formula	case	method	remark	result
CCHCC(ads) → CHC(ads) + C2(ads) on W(110)	-	optB88-vdW//rev-vdW-DF2	not checked against measurements	energy of reaction with all species adsorbed separately -1.29 eV
hydroxylated α-cristobalite SiO2(101) (single silanols, 4.9 OH/nm²)	band of the bend of OH bonded to Si (the lower in wavenumber of 2 such; 2 modes per cell) at the reacting site after the step O-HfCl3* + N2H4 → O-HfCl2(NHNH2)* + HCl (earlier: HfCl4 binds at O-H and loses Cl as HCl), cell area 1.6 nm²	r²SCAN+rVV10	such values missed their lab check in r2SCAN+rVV10; the product may have lower forms; less sure, as it couples to atoms that were held	intensity-weighted band center in the harmonic approximation 833 cm⁻¹; harmonic wavenumber with deuterium substituted for hydrogen 615 cm⁻¹